AlAgSe$_2$ (P3m1) by HSE06 -> a 3.722 Å, unit-cell parameter c 7.146 Å, theoretical density 5.670 g cm⁻³, average nearest-neighbor distance 2.550 Å, shortest interatomic contact 2.517 Å [measured: AlAgSe2 (chalcopyrite, I-42d): density = 5.07 g/cm³ (X-ray)]
SnPt$_2$Sc (P6$_3$/mmc) by r²SCAN -> a 4.446 Å, unit-cell parameter c 8.718 Å
InCoTi$_2$ (P$\bar{1}$) by r²SCAN -> a 3.088 Å, b-axis length 6.469 Å, unit-cell parameter c 6.933 Å
Al$_2$TaSr$_3$O$_9$ (P$\bar{3}$m1), Si$_{\mathrm{Al}}$, 1 in 6 by r²SCAN -> a 5.435 Å, unit-cell parameter c 6.688 Å, mean dopant-site bond length (CN = 6) 1.816 Å, lattice volume change on a per-atom basis -1.202 %
GaZnScO$_4$ (Imma) by r²SCAN -> a 5.967 Å, b-axis length 6.118 Å, unit-cell parameter c 8.510 Å
CrMgRbF$_6$ (P312) by r²SCAN -> a 5.219 Å, unit-cell parameter c 6.111 Å
W5Al2C3 (R-3m) by r²SCAN (remark: doubtful: the cell's symmetry or starting geometry may have kept it from a lower structure) -> a 3.014 Å, unit-cell parameter c 48.53 Å
Sn$_2$Mn$_3$Se$_2$ (R$\bar{3}$m) by PBEsol -> a 5.389 Å, unit-cell parameter c 14.09 Å